First-principles data

BaCuSn<sub>3</sub> (I4mm), +0.5% biaxial strain in the (100) plane; DFT (r2SCAN); lattice constant c 11.07 Å; density 6.839 g/cm³; mean distance to the nearest neighbour 2.868 Å; shortest distance from Ba to its first shell of neighbours 3.635 Å; longest distance from Ba to its first shell of neighbours 3.888 Å; strain normal to the (100) plane -0.541 %